Relaxed structures from a DFT study of Mg on Sc's site next to Mg on Sc's site in Sc2O3 (Ia-3)

They can include metastable forms and reference structures, such as a clean host or a free molecule. Learned potentials proposed many of the starting structures, and made any amorphous part.

A periodic cell (Mg2O96Sc62, charge -2), relaxed in r2SCAN:
160
Lattice="0 9.8338 9.8338 -9.8338 -9.8338 0 0 -9.8338 9.8338" pbc="T T T"
O -1.504 -1.159 1.058
O -3.855 -3.417 1.157
O -6.083 -5.986 1.519
Sc -7.377 -7.372 2.458
Sc -4.54 -4.878 2.458
Mg -2.478 -2.441 2.463
Sc -0.377 -0.033 2.464
O -8.666 -8.765 3.395
O -6.09 -3.848 3.386
O -3.753 -1.061 3.426
O -5.986 -8.316 3.748
O -3.848 -6.453 3.749
O -8.31 -6.083 3.847
O -1.047 -1.506 3.759
O -1.524 1.177 3.848
O -3.409 -3.766 3.857
Sc -4.888 -2.426 4.517
Sc -0.007 2.455 4.552
Sc -7.384 -9.477 4.915
Sc -2.472 -5.251 4.899
Sc -7.365 -4.547 4.908
Sc -2.486 -0.378 4.863
Sc -4.916 -7.371 5.27
Sc -0.019 -2.445 5.255
O -8.313 -11 5.983
O -3.398 -8.666 5.981
O -6.439 -6.084 5.979
O -1.518 -3.75 5.99
O -3.4 1.166 5.987
O -8.771 -8.313 6.081
O -1.066 -6.437 6.09
O -5.987 -3.396 6.085
O -3.855 -1.528 6.104
O -1.067 3.397 6.084
O -8.663 -13.688 6.438
O -6.088 -8.763 6.431
O -3.752 -5.984 6.437
O -8.668 -3.849 6.438
O -1.167 -1.077 6.453
Sc -7.375 -12.29 7.38
Sc -9.481 -9.84 7.377
Sc -4.566 -9.836 7.382
Sc -7.377 -7.376 7.379
Sc -2.46 -7.379 7.379
Sc -5.276 -4.913 7.369
Sc -0.353 -4.917 7.371
Sc -7.375 -2.457 7.37
Sc -2.456 -2.454 7.369
Sc -4.557 -0.002 7.368
Sc -2.462 2.458 7.371
Sc -0.361 4.92 7.381
O -8.666 -15.82 8.318
O -6.088 -10.896 8.3
O -1.169 -8.764 8.314
O -8.667 -5.981 8.311
O -3.75 -3.852 8.319
O -6.084 -1.069 8.319
O -1.172 1.066 8.316
O -8.767 -11.357 8.666
O -3.859 -8.314 8.655
O -5.989 -6.436 8.663
O -1.067 -3.402 8.671
O -8.767 -1.519 8.672
O -3.848 1.52 8.67
O -1.068 6.444 8.658
O -6.439 -13.587 8.763
O -3.401 -11.002 8.76
O -8.321 -8.663 8.758
O -1.522 -6.085 8.768
O -6.436 -3.749 8.769
O -3.397 -1.168 8.775
O -1.519 3.75 8.765
Sc -4.913 -12.291 9.513
Sc -9.833 -7.371 9.48
Sc -0.007 -7.381 9.483
Sc -4.918 -2.46 9.477
Sc -7.374 -15.101 9.839
Sc -7.374 -5.277 9.842
Sc -2.461 -4.565 9.835
Sc -7.383 -0.363 9.836
Sc -2.46 0.357 9.834
Sc -7.346 -10.182 9.862
Sc -2.469 -9.496 9.868
Sc -2.455 5.293 9.868
Sc -9.825 -12.291 10.188
Sc -4.924 -7.41 10.204
Sc -4.916 2.466 10.195
Sc -0.035 7.378 10.213
O -8.323 -13.583 10.897
O -6.449 -8.654 10.89
O -3.399 -6.077 10.903
O -8.299 -3.749 10.907
O -1.526 -1.168 10.902
O -6.437 1.166 10.902
O -3.39 3.738 10.902
O -8.765 -16.27 11.003
O -6.005 -11.375 10.979
O -1.067 -8.303 11.003
O -8.769 -6.435 10.999
O -3.851 -3.393 11.004
O -5.981 -1.521 11.004
O -1.069 1.517 11.003
O -3.746 -8.757 11.342
O -1.155 5.972 11.34
O -8.678 -10.895 11.351
O -6.082 -5.982 11.356
O -1.172 -3.847 11.357
O -8.656 -1.07 11.363
O -3.751 1.062 11.356
Sc -9.476 -14.743 12.297
Sc -7.344 -12.252 12.292
Mg -5.22 -9.847 12.302
Sc -7.35 -7.408 12.297
Sc -2.479 -7.4 12.284
Sc -9.494 -4.91 12.281
Sc -4.562 -4.925 12.291
Sc -7.381 -2.466 12.293
Sc -2.459 -2.459 12.291
Sc -5.275 0 12.292
Sc -0.356 0.001 12.293
Sc -2.461 2.462 12.298
O -8.676 -8.771 13.231
O -1.166 -5.979 13.232
O -6.082 -3.851 13.234
O -3.75 -1.067 13.229
O -1.171 3.842 13.233
O -8.772 -13.231 13.586
O -6.002 -8.283 13.607
O -3.849 -6.427 13.584
O -8.759 -3.401 13.583
O -1.071 -1.522 13.582
O -6.461 -11.009 13.69
O -8.32 -6.088 13.69
O -3.396 -3.745 13.684
O -6.435 -1.168 13.686
O -1.522 1.164 13.686
Sc -9.828 -7.372 14.4
Sc -4.92 -2.461 14.397
Sc -7.348 -9.488 14.72
Sc -2.457 -5.275 14.747
Sc -7.384 -4.57 14.75
Sc -2.459 -0.355 14.753
Sc -9.829 -12.292 15.106
Sc -4.926 -7.391 15.093
O -8.322 -11.003 15.827
O -6.439 -6.085 15.826
O -1.52 -3.749 15.815
O -8.765 -8.314 15.923
O -5.983 -3.397 15.917
O -3.851 -1.519 15.913
O -6.085 -8.772 16.285
O -3.746 -5.982 16.27
O -1.172 -1.064 16.268
Sc -9.479 -9.835 17.211
Sc -7.375 -7.38 17.206
Sc -5.267 -4.914 17.212
Sc -2.466 -2.462 17.217
O -3.747 -3.849 18.136
O -5.981 -6.439 18.502
O -8.314 -8.667 18.606
